DFT results

Crystal, Symmetry, Functional, Magnetization M [μB per atom]
Th2AgZnSi2, Pmm2, r2SCAN+rVV10, 0.00
AgCu2TaS4, P-42m, HSE06, 0.00